{"compound": "Cs2NiO4", "space_group": "Pnma", "method": "r2SCAN+U", "average volume per atom [Å³ per atom]": 20.7}